Calculated properties

Q: What does r2SCAN+rVV10//rev-vdW-DF2 give for the dissociation of adsorbed BF₃ into adsorbed BF₂ and F on Mo(321) (remark: the same calculation in rev-vdW-DF2 missed its lab check)?
A: The activation energy (Ea) relative to the adsorbed reactant state is 0.24 eV and the transition-state energy referenced to the vapour-phase reactant is -0.80 eV.